Computed values

ZrHfO4 (#7), Cu incorporated on the Hf sublattice, net spin 1 μB at charge -2 and 0 μB at charge -3 | DFT (r2SCAN) (remark: such values missed their lab check) | reorganization energy in charge state -2, from the optimized geometry of charge state -3: 1.42 eV | reorganization energy in charge state -3, from the optimized geometry of charge state -2: 0.91 eV
Me-amd* + CH3CH2OH* → HMe-amd* + CH3CH2O* on the Rh(111) surface, HMe-amd: N,N'-dimethylacetamidine, Me-amd: N,N'-dimethylacetamidinate | rev-vdW-DF2 (remark: this method missed its lab check) | barrier height from the separately adsorbed reactants: 0.19 eV
O-precovered Ru(10-15) (8.9 O per nm²) with adsorbed H2, 1.35 nm² cell | r2SCAN+rVV10//rev-vdW-DF2 (remark: the same calculation in rev-vdW-DF2 missed its lab check on clean surfaces; the search may have missed a lower arrangement of the layer) | adsorption energy, with more negative values meaning stronger binding: -0.34 eV
one Mn atom on a free-standing octahedral (1T) PtSe2 monolayer missing one Se atom from the upper face and a nearest Se atom from the lower face, where it lands, in a periodic sheet of 46 atoms | r2SCAN+rVV10 | highest occupied level relative to vacuum on the atom side: -5.45 eV | LUMO level, with the atom-side vacuum level as zero: -4.67 eV
Be-substituted polar orthorhombic HfO2 with Be on 3.12% of cation sites and 1.56% of the O sites vacant to compensate it, stress-free, one quasi-random Hf31BeO63 cell, uniform polarization reversal with the polar and spacer layers swapping roles | r2SCAN+rVV10 (remark: another path to the same state is lower) | transition-state volume per cation: 35.35 Å^3 | calculated band gap (at the transition state): 4.6 eV
clean TaC(100) surface with an adsorbed Pt_5 cluster, lowest flat-lying form | r2SCAN+rVV10 | minimum Pt–Pt distance within the cluster: 2.67 Å | closest contact with a surface C atom: 1.95 Å | Q_Bader of the cluster: -2.12 e | net spin magnetisation of the cluster by Hirshfeld partitioning: 0.0 μ_B | metal–support adhesion energy of the whole cluster, with the free cluster held in its adsorbed shape (positive if bound): 16.65 eV
OsO4(OH)2²⁻ (aq), distorted octahedral, singlet | B3LYP-D4/C-PCM with no outer waters | shortest bond length from Os to oxo: 1.749 Å | longest bond length from Os to oxo: 1.776 Å | Os–O(hydroxide) bond distance: 2.130 Å
amorphous In-Ga-O with In:Ga = 3:1, O atom (bonded to 2 In and 1 Ga; 3.99 Å from the defect) at an O vacancy (charge +2; the missing O was bonded to 3 In; nearest metals In at 2.3 Å, In at 2.5 Å, In at 2.6 Å, In at 2.6 Å and Ga at 3.5 Å) | LAK on r2SCAN geometries (remark: such values missed their lab check; a learned potential made the glass) | ¹⁷O quadrupolar coupling constant C_Q: 5.21 MHz
OH-terminated amorphous Al2O3 (7.2 OH nm⁻²), reaction O-H* + Si2H6 → O-SiH2(SiH3)* + H2, 1.11 nm² cell | rev-vdW-DF2//r2SCAN+rVV10 (remark: not checked against measurements; includes a surface proton's move; one patch of a glass that a learned potential made; the slab has a lower form) | adsorbed-product state energy with respect to the isolated reactants: -0.45 eV | E(separated products) − E(separated reactants): -0.38 eV | annealed-surface reaction energy, separated reactants to separated products: -1.08 eV | desorption energy E_des of the gas-phase product: 0.08 eV
isolated system of one neutral neon atom and one neutral sulfur atom, lowest electronic state found, spin-unrestricted | scalar-relativistic r2SCAN | net number of unpaired electrons at 0.1 Å: 2 | net number of unpaired electrons at 0.125 Å: 2 | net number of unpaired electrons at 0.15 Å: 2 | net number of unpaired electrons at 0.2 Å: 2 | net number of unpaired electrons at 0.25 Å: 2 | net number of unpaired electrons at 0.3 Å: 2
Si(100)-(2×1), with one F on each dimer atom, etch step (*O)(*Si)(*SiF)SiF + HF(g) → (*Si)(*SiF)SiF2···*OH (HF adding across the Si-O back bond; O inserted in one of its back bonds), 1.18 nm² cell | HSE06-D3(BJ)//r2SCAN+rVV10 (remark: its k-points omit Γ, so the gap may be too wide) | calculated energy gap E_g of the thin slab with its surface states prior to the reaction: 2.10 eV | HOMO level of the slab before the etch step (E_vac = 0): -7.22 eV | LUMO level of the slab before the etch step (E_vac = 0): -5.11 eV | calculated energy gap E_g of the thin slab with its surface states at the transition state: 2.08 eV | calculated post-reaction thin-slab bandgap (products adsorbed, surface states included): 1.97 eV
amorphous In-Ga-O with In:Ga = 1:1, O atom (bonded to 3 In and 1 Ga; 3.97 Å from the defect) at interstitial H (charge -1; as a hydroxyl; nearest metals Ga at 2.5 Å, In at 2.7 Å, Ga at 2.8 Å, In at 3.1 Å and Ga at 3.3 Å) | LAK on r2SCAN geometries (remark: such values missed their lab check; a learned potential made the glass; it may ionize in a larger cell; metals trap two of the electrons, and in HSE06 such forms are almost never as stable as charge +1; includes a lasting rearrangement of the glass; the sign means little, as η is near 1) | ¹⁷O quadrupolar coupling constant C_Q: -2.88 MHz
amorphous HfO2 with 6.7 OH per nm², methanesulfonic acid adsorbed, 1.19 nm² cell | r2SCAN+rVV10 (remark: one patch of a glass that a learned potential made) | change in surface dipole moment per simulation cell upon adsorption (positive when its positive end faces outward): -0.26 e Å | vibrational zero-point term in the adsorption energy: 0.02 eV | adsorption entropy ΔS_ads at 250 °C and 1 bar, harmonic approximation: -185 J/(mol K)
β-Ga2O3, defect pair of C incorporated on the O sublattice and N incorporated on the O sublattice, in its lowest form at each charge | hybrid DFT (HSE06) (remark: not checked against measurements) | relaxation volume in charge state +1 with the Fermi level at the valence band maximum: 6.3 Å^3 | relaxation volume at charge +1, Fermi level at the bottom of the conduction band: 13.7 Å^3 | dE_f/dε_∥ ((001) biaxial strain, tension positive, charge state +1, E_F = E_VBM): -55 meV/% | strain coefficient of the formation energy for uniaxial stress along [100], tension positive, charge state q = +1, E_F = VBM: 50 meV/%
non-crystalline InGaZnO4, O atom (bonded to 1 In, 1 Ga and 1 Zn; 3.13 Å from the defect) at interstitial H (charge -1; as H on metal; nearest metals In at 1.9 Å, In at 2.0 Å, Zn at 3.3 Å, Zn at 3.3 Å and Ga at 3.3 Å) | DFT (r2SCAN) (remark: such values missed their lab check; a learned potential made the glass; usually not the lowest form at this charge) | ¹⁷O quadrupolar coupling constant C_Q: 6.02 MHz | EFG asymmetry parameter η: 0.54
Gd-substituted polar orthorhombic ZrO2 with Gd on 6.25% of cation sites and 1.56% of the O sites vacant to compensate it, (111) film at -1% biaxial strain, one quasi-random Zr30Gd2O63 cell, single domain, axis 1 the long one and 3 along the polarization as counted from fluorite | DFT (LDA) (remark: not checked against measurements; the polar phase is strongly distorted; functionals disagree widely) | stress-form piezoelectric constant (e33): 0.66 C/m2
gaseous Ni(C4H11NO)(acac)2 (C4H11NO has SMILES CN(C)CCO), from the crystal with space group P-1, 2 formula units per primitive cell | rev-vdW-DF2 | dipole moment magnitude: 2.73 D | harmonic wavenumber of the lowest-frequency vibrational mode: 21 cm-1 | mean Ni–O bond distance: 2.045 Å | mean Ni–N bond distance: 2.159 Å
Sc(N(CH3)2)3 adsorbed on Sc/Si-terminated ScSi(010) (axes c < a < b) | RPBE//rev-vdW-DF2 (remark: the same calculation in rev-vdW-DF2 missed its lab check on binding energies; the program warned about an electronic state) | free energy of adsorption with harmonic vibrational contributions at 200 °C and 10 Pa: -0.16 eV | free energy of adsorption with harmonic vibrational contributions at 300 °C and 10 Pa: 0.16 eV | free energy of adsorption with harmonic vibrational contributions at 400 °C and 10 Pa: 0.47 eV
bare tungsten(110), reaction HfCl4 → HfCl3* + Cl* at a full inhibitor layer of benzenethiol (bound by PhSH → C6H5* + S* + ½ H2; 2.0 per nm²), 1.48 nm² cell, gas at 10 Pa | transition-state theory on rev-vdW-DF2//r2SCAN+rVV10 (remark: not checked against measurements; the product can fall back, so it assumes a further step that takes 1 s; with estimated vibrations) | log10 of net reaction events per site per second at 150 °C, disregarding competing reactions: -2.8 | log10 of net reaction events per site per second at 250 °C, disregarding competing reactions: -4.9 | log10 of net reaction events per site per second at 350 °C, disregarding competing reactions: -6.4
amorphous Si2N2O with 1.7 NH2, 3.4 OH and 3.4 NH per nm², band of the symmetric N-H stretch of NH2 bonded to Si (2 modes per cell), 1.2 nm² cell | DFT-PBEsol (remark: such values missed their lab check in r2SCAN+rVV10; one small patch, and a learned potential made the glass) | intensity-weighted band centre (harmonic): 3414 cm-1
reaction Mo((CH3)3CN)2(N(CH3)2)2(g) + 14 N2H4(g) → Mo(s) + HN(CH3)2(g) + CH3NCH2(g) + 8 HCN(g) + 22 NH3(g) | ωB97M-V with measured sublimation enthalpies (remark: this method missed its lab check) | heat of reaction at 298 K (ΔH): -11.32 eV
half-Heusler MgNiSb (F-43m) | PBEsol + Boltzmann transport with electron-phonon scattering (remark: the same calculation in r2SCAN missed its lab check) | resistivity due to electron-phonon scattering at 295 K: 7.95 μΩ-cm | λ_mfp at 295 K, from ρλ/ρ_e-ph: 13.0 nm
dissociation of adsorbed CH3C(O)2CHC(CH3)O into adsorbed acetylacetonate and adsorbed O on Cu(111), acac: acetylacetonate | harmonic transition-state theory on optB88-vdW//rev-vdW-DF2 (remark: the same calculation in rev-vdW-DF2 missed its lab check on barriers) | log10(k_1/s⁻¹), forward step, T = 200 °C: 11.1 | log10(k_1/s⁻¹), forward step, T = 300 °C: 11.5 | log10(k_1/s⁻¹), forward step, T = 400 °C: 11.8 | lg(k_rev/s⁻¹) at 300 °C, site-normalised, unit coverages: 6.7
α-cristobalite SiO2(101) with single silanols (one OH per surface Si) at 4.9 per nm², reaction O-SiH2(NHtBu)* + NH3 → O-SiH2(NH2)* + tBuNH2 (co-reactant's ligand exchange; following O-H* + SiH2(NHtBu)2 → O-SiH2(NHtBu)* + tBuNH2; the grafted Si is bonded to one O of the surface), 1.63 nm² cell | ωB97M-V//r2SCAN+rVV10 (remark: not checked against measurements) | precursor-state adsorption energy before reaction (negative = bound): -0.61 eV | E(separated products) − E(separated reactants): 0.43 eV | reaction energy at the most stable site found, from separated reactants to separated products: 0.16 eV